{"formula": "LiCdBO₃ (lithium cadmium borate)", "sg": "P1̄, no. 2", "case": "(1 1 0) face, 4.4 Å thick film", "xc": "HSE06", "electron affinity [eV]": 2.36}